First-principles data

Calculations on CsCaSbBr6 in P312 with HISS yield an electron effective mass of 1.12 m₀. With DFT (PBEsol), we obtain for the orthorhombic cesium permanganate(001) surface in Pnma (d_slab = 11.9 Å) a calculated lowest direct bandgap of 2.165 eV. With PET-MAD-S 1.6 (machine-learned potential), we obtain for Y3Sc2 in C2/c a shear modulus (VRH average) of 25.21 GPa, a Hill Young's modulus E_H of 62.67 GPa, a ν_VRH of 0.243, a v_L (polycrystal) of 4.336 km s⁻¹, a transverse elastic wave velocity in the polycrystal of 2.527 km s⁻¹ and a Debye temperature (elastic) of 268.6 K. Calculations on the V_Al^0 defect (site 2 of 4) in InGaAl4P6 in P3m1 (36-atom supercell, referenced to the pure elements) with r2SCAN+D4 (remark: doubtful: it includes the strain energy of another functional's geometry) yield a formation energy of 5.51 eV. Calculations on a neutral He interstitial in KAgRuCl6 in P312 (27-atom cell) with PBEsol+DMFT yield a largest long-lived d-shell local moment in the paramagnetic state of 1.756 Bohr magnetons and a maximum equal-time d-shell moment of 2.130 Bohr magnetons. With HISS+SOC, we obtain for Pb2CdSnS4 in Pmm2 a calculated highest occupied to lowest unoccupied eigenvalue gap of 0.165 eV. With MACE-MPA-0 (machine-learned potential), we obtain for In substituting for Al (site 3 of 3) in Ba2Ag3Al4Sn in C222 (1 in 12) a substitution energy of -0.18 eV. Calculations on the Cs3BAs2(110) surface in C2/c (d_slab = 13.5 Å) with DFT (PBEsol) yield a VBM depth below vacuum of 2.60 eV. Calculations on the Au_i^0 defect in CaAuAl in Pnma (24 atoms/cell) with DFT (r2SCAN) yield a largest displacement of a host atom of 0.732 angstrom. With hybrid DFT (HSE06), we obtain for LiSrBi in Pnma a calculated lowest direct bandgap of 1.073 eV. With DFT-LDA, we obtain for CsRb2Ag3AsP in R3m a harmonic mean of the directional hole effective masses of 0.463 m₀ and an alloy formation enthalpy from the R-3m parent compounds CsRb2Ag3As2 and CsRb2Ag3P2 of 0.778 meV/atom. With DFT (r2SCAN), we obtain for a film with its surfaces parallel to the (10-10) planes of Mg2Co3Ga (slab thickness of about 8 Å, indexed in the ordered cell, Co atoms nearest the surface replaced with Cu) (remark: doubtful) a work function of 3.97 eV. With SCAN+rVV10, we obtain for the Ge_Ga defect in GaBP2 in Pmc2_1 (substitution level 1/8) (remark: doubtful: it includes the strain energy of another functional's geometry) a substitution energy of 1.54 eV. With HISS, we obtain for the VNbO4(001) surface in I4_1/a (d_slab = 12.6 Å) (remark: doubtful: it includes the strain energy of another functional's geometry) a specific surface energy of 0.43 J/m^2. With hybrid DFT (HSE06), we obtain for Cd substituting for In in InGa3P4 in Amm2 (1 in 4) a substitution energy of 1.43 eV. Calculations on a 2D sheet of AuGaBrI3 in P1 (1 ML) with r2SCAN+D3(BJ) (remark: doubtful) yield a VBM depth below vacuum of 6.40 eV. With LAK, we obtain for Pt2NiTe6 in P-31m a DOS within ~0.4 eV of E_F of 0.401 states/eV per atom. Calculations on NbW3Co2Ni2Ge4 in Pm with DFT (PBEsol) yield a DOS within ~0.4 eV of E_F of 0.644 states/eV per atom and an alloy formation enthalpy from the Pm parent compounds NbW3Ni4Ge4 and NbW3Co4Ge4 of 9.762 meV/atom. With DFT (r2SCAN), we obtain for the Zn_Cu defect in orthorhombic copper germanium selenide (with 25% zinc) an a-axis length of 4.187 angstrom, a unit-cell parameter b of 11.72 angstrom, a cell length c of 5.421 angstrom, a mean dopant-site bond length (CN = 4) of 2.475 angstrom and an atomic volume change ΔΩ/Ω_0 of 2.781 %. With DFT (PBEsol), we obtain for Ti6Si3N2 in C2/m an average volume per atom of 13.5 A^3/atom. With vdW-DF, we obtain for the ScAgSn(11-20) surface in P-6m2 (d_slab = 11.7 Å) (remark: doubtful: it includes the strain energy of another functional's geometry) a specific surface energy of 0.90 J/m^2. With DFT (PBEsol), we obtain for the F_B defect in Ba2Pd6BAs in R-3m (substitution level 1/4) a substitution energy of -1.55 eV. With hybrid DFT (HSE06), we obtain for the ZrNb3C3(11-20) surface in R3m (d_slab = 7.9 Å) a calculated E_g of 0.00 eV. With DFT (r2SCAN), we obtain for CdHg3BeSTe4 in Pm an average volume per atom of 30.8 A^3/atom.